- OH-terminated amorphous SiO₂ (4.1 OH nm⁻²), band of the symmetric Si-Cl stretch of Cl bonded to Si (one mode per cell) at the reacting site before the step O-H* + O-SiCl3* → (O)2SiCl2* + HCl (earlier: SiCl4 binds at O-H and loses Cl as HCl), 1.5 nm² surface cell: r²SCAN+rVV10 (remark: not checked against measurements; one small patch, and a learned potential made the glass; less sure, as it couples to atoms that were held) infrared intensity per cell for polarization perpendicular to the surface 15 km/mol